DFT results

At the GGA-PBEsol level, RuCoNi2Al6 (P3m1) shows a second-order elastic constant C33 of 291.2 GPa, a second-order elastic constant C44 of 74.50 GPa, a VRH Poisson's ratio of 0.282, a longitudinal sound speed in the polycrystalline material of 6.843 km s⁻¹, a polycrystalline transverse sound velocity of 3.768 km s⁻¹ and a Debye temperature from elastic wave velocities of 519.7 K.
According to GGA-PBEsol, MgTl2CdF6 (P4/mmm) has a second-order elastic constant C33 of 119.4 GPa, a second-order elastic constant C44 of 17.90 GPa, a VRH Poisson's ratio of 0.340, a longitudinal sound speed in the polycrystalline material of 3.838 km s⁻¹, a polycrystalline transverse sound velocity of 1.889 km s⁻¹ and a Debye temperature from elastic wave velocities of 254.2 K.
At the r²SCAN level, TlSe-type thallium indium disulfide shows a second-order elastic constant C33 of 100.2 GPa, a second-order elastic constant C44 of 9.63 GPa, a VRH Poisson's ratio of 0.302, a longitudinal sound speed in the polycrystalline material of 2.882 km s⁻¹, a polycrystalline transverse sound velocity of 1.534 km s⁻¹ and a Debye temperature from elastic wave velocities of 172.0 K.
At the r²SCAN level, WRu8 (I4/mmm) shows a second-order elastic constant C33 of 484.7 GPa, a second-order elastic constant C44 of 235.4 GPa, a VRH Poisson's ratio of 0.275, a longitudinal sound speed in the polycrystalline material of 6.529 km s⁻¹, a polycrystalline transverse sound velocity of 3.637 km s⁻¹ and a Debye temperature from elastic wave velocities of 502.5 K.
At the GGA-PBEsol level, Hf2TaTiCr8 (P-4m2) shows a second-order elastic constant C33 of 320.1 GPa, a second-order elastic constant C44 of 90.22 GPa, a VRH Poisson's ratio of 0.332, a longitudinal sound speed in the polycrystalline material of 5.745 km s⁻¹, a polycrystalline transverse sound velocity of 2.881 km s⁻¹ and a Debye temperature from elastic wave velocities of 401.5 K.
At the GGA-PBEsol level, YNiAl4Si2 (R-3m) shows a second-order elastic constant C33 of 165.0 GPa, a second-order elastic constant C44 of 61.50 GPa, a VRH Poisson's ratio of 0.248, a longitudinal sound speed in the polycrystalline material of 6.912 km s⁻¹, a polycrystalline transverse sound velocity of 4.003 km s⁻¹ and a Debye temperature from elastic wave velocities of 506.5 K.
According to GGA-PBEsol, cadmium cyanamide (R-3m) has a second-order elastic constant C33 of 265.2 GPa, a second-order elastic constant C44 of 11.77 GPa, a VRH Poisson's ratio of 0.386, a longitudinal sound speed in the polycrystalline material of 5.202 km s⁻¹, a polycrystalline transverse sound velocity of 2.242 km s⁻¹ and a Debye temperature from elastic wave velocities of 319.8 K.
At the GGA-PBEsol level, La2Rh3Cd (R-3m) shows a second-order elastic constant C33 of 210.7 GPa, a second-order elastic constant C44 of 27.23 GPa, a VRH Poisson's ratio of 0.364, a longitudinal sound speed in the polycrystalline material of 4.129 km s⁻¹, a polycrystalline transverse sound velocity of 1.907 km s⁻¹ and a Debye temperature from elastic wave velocities of 237.7 K.
According to r²SCAN, LaMg2Si2 (P-3m1) has a second-order elastic constant C33 of 90.29 GPa, a second-order elastic constant C44 of 34.12 GPa, a VRH Poisson's ratio of 0.286, a longitudinal sound speed in the polycrystalline material of 5.487 km s⁻¹, a polycrystalline transverse sound velocity of 3.002 km s⁻¹ and a Debye temperature from elastic wave velocities of 342.3 K.
According to HSE, Mg3Al2Se6 (R3) has a second-order elastic constant C33 of 72.22 GPa, a second-order elastic constant C44 of 16.20 GPa, a VRH Poisson's ratio of 0.290, a longitudinal sound speed in the polycrystalline material of 4.128 km s⁻¹, a polycrystalline transverse sound velocity of 2.245 km s⁻¹ and a Debye temperature from elastic wave velocities of 250.2 K.
According to GGA-PBEsol, CdGeS2 (P4/mmm) has a second-order elastic constant C33 of 166.0 GPa, a second-order elastic constant C44 of 29.85 GPa, a VRH Poisson's ratio of 0.280, a longitudinal sound speed in the polycrystalline material of 4.993 km s⁻¹, a polycrystalline transverse sound velocity of 2.762 km s⁻¹ and a Debye temperature from elastic wave velocities of 341.0 K.
According to GGA-PBEsol, Ca7Bi3O2 (I4/mmm) has a second-order elastic constant C33 of 40.52 GPa, a second-order elastic constant C44 of 27.05 GPa, a VRH Poisson's ratio of 0.274, a longitudinal sound speed in the polycrystalline material of 3.763 km s⁻¹, a polycrystalline transverse sound velocity of 2.099 km s⁻¹ and a Debye temperature from elastic wave velocities of 239.4 K.
At the GGA-PBEsol level, V3Ag2 (I4/mmm) shows a second-order elastic constant C33 of 167.6 GPa, a second-order elastic constant C44 of 64.77 GPa, a VRH Poisson's ratio of 0.350, a longitudinal sound speed in the polycrystalline material of 5.151 km s⁻¹, a polycrystalline transverse sound velocity of 2.477 km s⁻¹ and a Debye temperature from elastic wave velocities of 340.1 K.
At the HSE level, YTlSeTe (P-6m2) shows a second-order elastic constant C33 of 64.95 GPa, a second-order elastic constant C44 of 20.46 GPa, a VRH Poisson's ratio of 0.262, a longitudinal sound speed in the polycrystalline material of 3.133 km s⁻¹, a polycrystalline transverse sound velocity of 1.779 km s⁻¹ and a Debye temperature from elastic wave velocities of 185.7 K.
At the HSEsol level, Ti2V3Mo (R-3m) shows a second-order elastic constant C33 of 347.2 GPa, a second-order elastic constant C44 of 46.30 GPa, a VRH Poisson's ratio of 0.379, a longitudinal sound speed in the polycrystalline material of 6.332 km s⁻¹, a polycrystalline transverse sound velocity of 2.792 km s⁻¹ and a Debye temperature from elastic wave velocities of 383.6 K.
According to GGA-PBEsol, Nb3Mo3GaGe (R3) (on the lattice of Nb3Mo3SnGe) has a second-order elastic constant C33 of 287.9 GPa, a second-order elastic constant C44 of 105.9 GPa, a VRH Poisson's ratio of 0.277, a longitudinal sound speed in the polycrystalline material of 5.849 km s⁻¹, a polycrystalline transverse sound velocity of 3.251 km s⁻¹ and a Debye temperature from elastic wave velocities of 424.4 K.
According to HSE06+D3, LaFAt2 (R3m) has a second-order elastic constant C33 of 14.51 GPa, a second-order elastic constant C44 of 2.99 GPa and a VRH Poisson's ratio of 0.286.
At the r²SCAN level, CSi7 (P-4m2) shows a second-order elastic constant C33 of 199.7 GPa, a second-order elastic constant C44 of 92.82 GPa, a VRH Poisson's ratio of 0.215, a theoretical Vickers hardness (Hv, empirical model) of 11.79 GPa, a longitudinal sound speed in the polycrystalline material of 9.291 km s⁻¹ and a polycrystalline transverse sound velocity of 5.595 km s⁻¹.
According to LDA, Mg2PbCl6 (P-31m) has a second-order elastic constant C33 of 51.33 GPa, a second-order elastic constant C44 of 21.93 GPa, a VRH Poisson's ratio of 0.336, a longitudinal sound speed in the polycrystalline material of 4.231 km s⁻¹, a polycrystalline transverse sound velocity of 2.103 km s⁻¹ and a Debye temperature from elastic wave velocities of 245.1 K.
At the r²SCAN level, Ni2AuCuSn4 (P-3m1) shows a second-order elastic constant C33 of 177.8 GPa, a second-order elastic constant C44 of 62.10 GPa, a VRH Poisson's ratio of 0.322, a longitudinal sound speed in the polycrystalline material of 4.198 km s⁻¹, a polycrystalline transverse sound velocity of 2.153 km s⁻¹ and a Debye temperature from elastic wave velocities of 270.9 K.
At the r²SCAN level, ScInTe2 (P-3m1) shows a second-order elastic constant C33 of 61.44 GPa, a second-order elastic constant C44 of 19.57 GPa, a VRH Poisson's ratio of 0.263, a longitudinal sound speed in the polycrystalline material of 3.286 km s⁻¹, a polycrystalline transverse sound velocity of 1.865 km s⁻¹ and a Debye temperature from elastic wave velocities of 195.4 K.
At the HSE level, Al5PtPd2 (I4/mmm) shows a second-order elastic constant C33 of 158.3 GPa, a second-order elastic constant C44 of 68.97 GPa, a VRH Poisson's ratio of 0.336, a longitudinal sound speed in the polycrystalline material of 5.333 km s⁻¹, a polycrystalline transverse sound velocity of 2.648 km s⁻¹ and a Debye temperature from elastic wave velocities of 362.4 K.
According to r2SCAN+rVV10, Ni2Ga2Se5 (P-3m1) has a second-order elastic constant C33 of 59.32 GPa, a second-order elastic constant C44 of 13.17 GPa and a VRH Poisson's ratio of 0.276.
According to GGA-PBEsol, K2ZnH4 (I4/mmm) has a second-order elastic constant C33 of 35.91 GPa, a second-order elastic constant C44 of 14.20 GPa, a VRH Poisson's ratio of 0.206, a longitudinal sound speed in the polycrystalline material of 4.401 km s⁻¹, a polycrystalline transverse sound velocity of 2.678 km s⁻¹ and a Debye temperature from elastic wave velocities of 365.5 K.
At the GGA-PBEsol level, Na2BeSnP2 (P3m1) (on the lattice of Na2BeGeP2) shows a second-order elastic constant C33 of 76.79 GPa, a second-order elastic constant C44 of 11.51 GPa, a VRH Poisson's ratio of 0.294, a longitudinal sound speed in the polycrystalline material of 5.318 km s⁻¹, a polycrystalline transverse sound velocity of 2.871 km s⁻¹ and a Debye temperature from elastic wave velocities of 355.4 K.
At the r²SCAN level, BeCN2 (I-42d) shows a second-order elastic constant C33 of 433.5 GPa, a second-order elastic constant C44 of 46.58 GPa, a VRH Poisson's ratio of 0.290, a longitudinal sound speed in the polycrystalline material of 9.251 km s⁻¹, a polycrystalline transverse sound velocity of 5.035 km s⁻¹ and a Debye temperature from elastic wave velocities of 791.4 K.
According to HSE, PtRh4 (I4/m) has a second-order elastic constant C33 of 452.3 GPa, a second-order elastic constant C44 of 178.2 GPa, a VRH Poisson's ratio of 0.277, a longitudinal sound speed in the polycrystalline material of 5.809 km s⁻¹, a polycrystalline transverse sound velocity of 3.224 km s⁻¹ and a Debye temperature from elastic wave velocities of 445.7 K.
At the GGA-PBEsol level, Ba6MgAg (I4/mmm) shows a second-order elastic constant C33 of 19.96 GPa, a second-order elastic constant C44 of 9.73 GPa, a VRH Poisson's ratio of 0.224, a longitudinal sound speed in the polycrystalline material of 2.378 km s⁻¹, a polycrystalline transverse sound velocity of 1.419 km s⁻¹ and a Debye temperature from elastic wave velocities of 129.7 K.
According to r²SCAN, Y6CuAuAl4 (I4/mmm) has a second-order elastic constant C33 of 88.33 GPa, a second-order elastic constant C44 of 54.83 GPa, a VRH Poisson's ratio of 0.289, a longitudinal sound speed in the polycrystalline material of 4.638 km s⁻¹, a polycrystalline transverse sound velocity of 2.525 km s⁻¹ and a Debye temperature from elastic wave velocities of 294.4 K.
At the r²SCAN level, Ta4Ru (I4/m) shows a second-order elastic constant C33 of 341.6 GPa, a second-order elastic constant C44 of 86.50 GPa, a VRH Poisson's ratio of 0.343, a longitudinal sound speed in the polycrystalline material of 4.583 km s⁻¹, a polycrystalline transverse sound velocity of 2.242 km s⁻¹ and a Debye temperature from elastic wave velocities of 291.5 K.
According to GGA-PBEsol, Ag4Pt (R-3m) has a second-order elastic constant C33 of 222.8 GPa, a second-order elastic constant C44 of 32.36 GPa, a VRH Poisson's ratio of 0.366, a longitudinal sound speed in the polycrystalline material of 4.000 km s⁻¹, a polycrystalline transverse sound velocity of 1.837 km s⁻¹ and a Debye temperature from elastic wave velocities of 243.8 K.
According to r²SCAN, LaRhGa4Si2 (P4/mmm) has a second-order elastic constant C33 of 150.1 GPa, a second-order elastic constant C44 of 52.64 GPa, a VRH Poisson's ratio of 0.335, a longitudinal sound speed in the polycrystalline material of 4.781 km s⁻¹, a polycrystalline transverse sound velocity of 2.380 km s⁻¹ and a Debye temperature from elastic wave velocities of 301.7 K.